First-principles data

ordered Cs0.5K0.5MgF3 (space group P4/mmm) was studied in r2SCAN meta-GGA, where its formation energy equals -3.51 eV per atom.
ThCuPO (space group P4/nmm) was studied in r²SCAN+rVV10, where its formation energy equals -2.21 eV per atom.